When the (1 0 0) tetragonal Lu2TiTa2Ru10Sn5 surface in #139 is calculated with r2SCAN meta-GGA, the surface energy σ is 2.0 J/m².